Simulation summary

| Formula | System | Method | Remark | Result |
|---|---|---|---|---|
| bare α-Al2O3(1-102) | ordered monolayer of the amine C8H19N (R-NH2 → RNH2*, R = octyl) | BEEF-vdW on rev-vdW-DF2 geometries | not checked against measurements; a small difference, which magnifies errors | differential reaction energy per molecule from 2.74 to 4.11 molecules/nm² (negative = favorable) -1.7 eV |
| adsorbate-free rutile-type GeO2(110) | ordered monolayer of the carboxylic acid C11H5F17O2 (R-COOH → RCOO* + H*, R = 1H,1H,2H,2H-perfluorodecyl, H* on a surface anion) | r2SCAN+rVV10 on rev-vdW-DF2 geometries | not checked against measurements; sensitive to the slab's thickness; a small difference, which magnifies errors | differential reaction energy per molecule from 2.24 to 2.80 molecules/nm² (negative = favorable) -3.4 eV; differential reaction energy per molecule from 2.80 to 3.74 molecules/nm² (negative = favorable) -1.3 eV |
| bare Au(111) surface | ordered monolayer of the phosphonic acid C6H7O3P (R-PO(OH)2 → RPO3* + H2, R = phenyl) | rev-vdW-DF2 | not checked against measurements; without the herringbone reconstruction; a small difference, which magnifies errors | differential reaction energy per molecule from 3.43 to 3.92 molecules/nm² (negative = favorable) 0.7 eV; differential reaction energy per molecule from 3.92 to 4.58 molecules/nm² (negative = favorable) 0.8 eV |
| bare Pt(111) | ordered monolayer of the alcohol C8H18O (R-OH → RO* + ½ H2, R = octyl) | BEEF-vdW on rev-vdW-DF2 geometries | not checked against measurements; a small difference, which magnifies errors | differential reaction energy per molecule from 3.75 to 4.28 molecules/nm² (negative = favorable) 0.8 eV; differential reaction energy per molecule from 4.28 to 5.00 molecules/nm² (negative = favorable) 0.6 eV |